The (V_O–V_Zr) defect complex in ordered Hf0.5Zr0.5O2 (Pc, #7) (polar orthorhombic phase, Hf and Zr in alternate (001) planes, charge -1, spin 1/2, on the O site with 1 Hf and 2 Zr at a mean 2.11 Å, about C1 symmetry, nucleus: O with 2 Zr at 2.07 to 2.15 Å, 1 Hf at 2.19 Å and 1 O at 2.21 Å, 2.21 Å from the atom with the most spin) was studied in r2SCAN on HSE06 geometries (remark: this charge is never the stable one), where its ¹⁷O C_Q equals -4.01 MHz and its N↑ − N↓ in the atom's Voronoi cell equals 0.286 electrons.
N_O in C-type yttria (charge +2, spin 1/2, about C1 symmetry, nucleus: O with 4 Y at 2.17 to 2.35 Å, 4.65 Å from the atom with the most spin) was studied in r2SCAN on HSE06 geometries, where its ¹⁷O C_Q equals -0.89 MHz and its N↑ − N↓ in the atom's Voronoi cell equals 0.009 electrons.
Within DD-PBE0 on HSE06 geometries, Mg_Hf in monoclinic hafnia (charge -1, spin 1/2, about C1 symmetry, nucleus: O with 3 Hf at 2.04 to 2.18 Å, 2.71 Å from the atom with the most spin) (remark: this charge is never the stable one; the sign means little, as η is near 1) is found to have a ¹⁷O C_Q of 1.31 MHz.
Cu_Al in corundum (aluminum oxide) (charge -1, spin 1/2, about C1 symmetry, nucleus: O with 3 Al at 1.81 to 1.91 Å and 1 Cu at 1.98 Å, 1.98 Å from the atom with the most spin, mean of 2 alike) was studied in r2SCAN on HSE06 geometries, where its ¹⁷O C_Q equals 2.06 MHz and its N↑ − N↓ in the atom's Voronoi cell equals 0.025 electrons.